Simulation summary

formula; space group; system; method; remark; result
Ba2MgC6O6N6; R-3; holes; r²SCAN with spin–orbit coupling; The holes are so heavy that they may hop rather than move in bands, which the calculation assumes; "Seebeck coefficient at 300 K and a carrier concentration of 1e+18 cm⁻³ 790 uV/K; Seebeck coefficient at 300 K and a carrier concentration of 1e+19 cm⁻³ 592 uV/K; Seebeck coefficient at 300 K and a carrier concentration of 1e+20 cm⁻³ 393 uV/K; Seebeck coefficient at 300 K and a carrier concentration of 1e+21 cm⁻³ 194 uV/K"
LaS6Sc3; No. 11; -; HSE06 with spin–orbit coupling; -; "intrinsic S(900 K) along the σ_max axis -398 uV/K; intrinsic S at T = 900 K along the principal axis with the second-largest σ 501 uV/K; intrinsic Seebeck coefficient along the least conductive principal axis at 900 K -159 uV/K"
C3Nb2V2; No. 12; -; DFT-r2SCAN; -; cell volume per atom 11.4 Å^3/atom
K3Cr11S18; C2/m; at 600 K; DFT-r2SCAN; -; "frequency ω at which the normalized cumulative κ_L of 100 nm grains reaches 50% 102 cm^-1; frequency ω at which the normalized cumulative κ_L of 100 nm grains reaches 90% 197 cm^-1"
CoHfP; No. 62; -; DFT-r2SCAN; -; "rms displacement u_rms of P along [100] at T = 298 K 0.057 angstrom; u_rms(P) along b at 298 K 0.055 angstrom; √⟨u_c²⟩ of P at 298 K 0.065 angstrom"
half-Heusler ErPtSb; -; -; DFT-r2SCAN; -; "frequency ω of the strongest infrared-active mode 130 cm^-1; intensity of the strongest IR band 78.1 km/mol; combined IR intensity of all vibrational modes 112 km/mol; frequency of the highest polar LO mode 152 cm^-1"
AlWO4; Cmmm; at 600 K; r²SCAN+U; -; "median mean free path of heat-carrying phonons 22 nm; median group velocity of heat-carrying phonons 4.0 km s⁻¹; κ-weighted median phonon relaxation time 5.0 ps"
AgF6Mn; No. 2; at T = 300 K; r²SCAN+U; -; "lattice thermal conductivity (κ_l) along [100] 3.3 W/m-K; κ_ph ∥ b 2.5 W/m-K; lattice thermal conductivity κ_l in the c direction 3.6 W/m-K"
CaMnS3Sr; No. 63; -; DFT-HSE06; -; "clamped-ion dielectric permittivity ε(∞) 4.61; refraction index 2.15; birefringence 0.098; R (below E_g) 0.133; electronic dipole polarizability 18.6 Å³ per formula unit"
GeHf3O8; No. 121; -; DFT-r2SCAN; -; "elastic modulus c11 403 GPa; elastic modulus c12 219 GPa; elastic modulus c13 124 GPa; elastic modulus c33 357 GPa; elastic modulus c44 16.3 GPa; elastic modulus c66 98.6 GPa"
AlInP2S8; No. 16; -; DFT-r2SCAN; -; "n_a 1.981; refractive index n_b (E ∥ b) 2.024; n (E ∥ c) 1.907"
F6HfSr; No. 14; free holes; r²SCAN with spin–orbit coupling; The holes are so heavy that they may hop rather than move in bands, which the calculation assumes; "Seebeck coefficient at 600 K and a carrier concentration of 1e+18 cm⁻³ 898 uV/K; Seebeck coefficient at 600 K and a carrier concentration of 1e+19 cm⁻³ 700 uV/K; Seebeck coefficient at 600 K and a carrier concentration of 1e+20 cm⁻³ 502 uV/K; Seebeck coefficient at 600 K and a carrier concentration of 1e+21 cm⁻³ 304 uV/K"
SrGa2Te4; Cccm; -; r²SCAN+rVV10; -; "nearest-neighbour bond length d(Ga–Te) 2.62 angstrom; nearest-neighbour bond length d(Sr–Te) 3.45 angstrom"
zinc chromate(VI); No. 63; -; DFT-r2SCAN; -; E_form -1.77 eV atom⁻¹
O4STe; No. 9; -; DFT-r2SCAN; -; c_v at 298 K 0.489 J/(g K)
Nb2Se; No. 12; -; DFT-r2SCAN; -; "plasma frequency 2.5 eV; rms Fermi velocity 0.29 ×10⁶ m/s; ħω_ln 17 meV; Allen–Dynes root-mean-square phonon frequency ω_2 19 meV; λ⟨(ħω)²⟩ 230 meV²; energy below which phonons contribute 50% of the EPC constant λ 18 meV"
YbCuW2O8; P2/c; at 600 K; DFT-r2SCAN; -; "median group velocity of heat-carrying phonons along the direction of highest thermal conductivity 1.6 km s⁻¹; median phonon scattering time for heat-carrying modes in the direction of best heat conduction 1.3 ps"
CaRu2P2; I4/mmm; -; DFT-r2SCAN; -; "rate of change of the top mode's frequency with pressure 3.0 cm-1/GPa; Grüneisen parameter of the highest-frequency mode 0.66; minimum phonon Gruneisen parameter with a low-frequency cutoff of 50 cm-1 0.64; bulk modulus B 84 GPa"
GeS4Sr3; No. 31; -; DFT-r2SCAN; signs depend on the cell's orientation; "second-order nonlinear coefficient d33 13.8 pm/V; second-order nonlinear coefficient d31 5.67 pm/V; second-order nonlinear coefficient d32 -0.50 pm/V"
Ca2HfO4; Pbam; -; DFT-r2SCAN; -; "temperature derivative of the energy gap at 300 K -0.76 meV/K; ΔE_g(ZPR) -520 meV; band-gap renormalisation ΔE_g at T = 300 K -636 meV; change in band gap from 0 to 300 K -116 meV; directionally averaged high-frequency permittivity 3.70"
Y2SnF8; C2/m; -; DFT-r2SCAN; -; "frequency ω of the strongest infrared-active mode 162 cm^-1; intensity of the strongest IR band 611 km/mol; combined IR intensity of all vibrational modes 3902 km/mol; frequency of the highest polar LO mode 494 cm^-1"
YHSe; P-6m2; -; DFT-r2SCAN; -; cell volume per atom 16.7 Å^3/atom
CuO6TeZn2; No. 14; -; r²SCAN and HSE06; -; "clamped-ion dielectric permittivity ε(∞) 4.18; ionic permittivity 10.8; refraction index 2.04; birefringence 0.098; R (below E_g) 0.118; electronic dipole polarizability 13.2 Å³ per formula unit"
AuInSe3Sn; No. 63; electrons in the conduction band; r²SCAN with spin–orbit coupling; The undoped crystal's own electrons and holes change the coefficient by 10 μV/K or more up to 10¹⁹ per cm³ at 600 K and up to 10¹⁹ at 900 K, and the second set's often at heavier doping and lower temperature too. Those values hang on the gap, and on giving electrons and holes the same relaxation time. r2SCAN usually makes a gap too narrow. HSE06 gives these bands a gap of 0.63 eV; "Seebeck coefficient at 900 K and a carrier concentration of 1e+18 cm⁻³ -20 uV/K; Seebeck coefficient at 900 K and a carrier concentration of 1e+19 cm⁻³ -147 uV/K; Seebeck coefficient at 900 K and a carrier concentration of 1e+20 cm⁻³ -242 uV/K; Seebeck coefficient at 900 K and a carrier concentration of 1e+21 cm⁻³ -99 uV/K"
As4GeSe8; No. 216; -; HSE06 with spin–orbit coupling; -; "carrier concentration n = p in the undoped material at 600 K 2e+16 per cm³; carrier concentration n = p in the undoped material at 900 K 6.5e+17 per cm³"
MnSnO4; Cmmm; -; r²SCAN+U; -; "phonon cut-off frequency ν_max 805 cm^-1; average phonon frequency 407 cm^-1; Debye temperature from the first moment of the phonon density of states 781 K; largest gap in the vibrational density of states (VDOS) 0 cm^-1; E_ZPE 75.7 meV/atom; c_v at 298 K 0.452 J/(g K)"
elpasolite Cl6Cs2NaSm; -; -; r²SCAN and r²SCAN+rVV10; has imaginary modes; frequency of the highest polar LO mode 298 cm^-1
CaB4O7; Pmn21; -; DFT-r2SCAN; -; "avg. on-site spring constant k of Ca 78 N/m; avg. on-site spring constant k of B 525 N/m; avg. on-site spring constant k of O 428 N/m"
BaIn2P2; P21/m; -; r²SCAN with spin–orbit coupling; The undoped crystal's own electrons and holes change the coefficient by 10 μV/K or more up to 10¹⁹ per cm³ at 900 K, and the second set's often at heavier doping and lower temperature too. Those values hang on the gap, and on giving electrons and holes the same relaxation time. r2SCAN usually makes a gap too narrow. HSE06 gives these bands a gap of 0.96 eV; "intrinsic Seebeck coefficient at 600 K -255 uV/K; intrinsic Seebeck coefficient at 900 K -161 uV/K"
Mg2P3Sr2; No. 12; at T = 300 K; DFT-r2SCAN; -; "third- to second-order force ratio F_3/F_2 in percent at classical thermal displacements 19; percentage of the inverse lifetime of heat-carrying phonons due to four-phonon collisions 5; coherences' conductivity κ_C as a percentage of total lattice thermal conductivity 5"
Mg2O8Pt3; No. 12; at T = 600 K; DFT-r2SCAN; -; "median mean free path of heat-carrying phonons 48 nm; median group velocity of heat-carrying phonons 2.9 km s⁻¹; κ-weighted median phonon relaxation time 13 ps"
chalcopyrite silver aluminum disulfide; No. 122; electrons in the conduction band; HSE06 with spin–orbit coupling; -; "Seebeck coefficient at 300 K and a carrier concentration of 1e+18 cm⁻³ -311 uV/K; Seebeck coefficient at 300 K and a carrier concentration of 1e+19 cm⁻³ -134 uV/K; Seebeck coefficient at 300 K and a carrier concentration of 1e+20 cm⁻³ -36 uV/K"